Simulation summary

formula  symmetry  case  functional  remark  result
VSe₂ (vanadium diselenide)  R3m, #160  -  rVV10  -  heat of formation -0.64 eV atom⁻¹
TiV₂Mo  F-43m, #216  -  LDA  -  calculated bandgap 0.00 eV
NiAgZn4  C2/m  (100) surface, 4.3 Å film  r²SCAN+rVV10  -  E_surf 1.37 J m-2
InAl₂P₂Sb  P3m1, #156  -  r2SCAN  -  lattice parameter a 4.098 Å; cell parameter along the c axis 10.24 Å; density 3.929 g/cc; mean distance to the closest neighbouring atom 2.479 Å; smallest interatomic separation 2.380 Å
CuPS  Pnma, #62  (010) face, 7.1 Å thick film  PBEsol  doubtful: the gap is so narrow that the bands may be crossed or inverted  calculated minimum direct energy gap 0.059 eV
Pb4SnS5  C2/m  -  PET-OMAD-S (machine-learned potential)  -  lowest ω_opt(Γ) (< 0 if imaginary) 40.62 1/cm
Sc₅ZrP₆  C2/m, #12  (010) face, 11.1 Å thick film  HSE06  -  electron work function 3.80 eV
Ir₂Co₂PbGeO₁₂  P31m, #157  -  MACE-MPA-0 (machine-learned potential)  -  volume 11.2 Å3/atom